Calculated properties

compound, theory, remark, Schottky barrier to the conduction band [eV], Schottky barrier to the valence band [eV]
Fm-3m Rh2P(110) on Pm-3m Rb3AuO(110), r2SCAN+rVV10 with HSE06 band edges, this method failed a lab check: a barrier's change between two metals on one substrate, 0.617, 0.356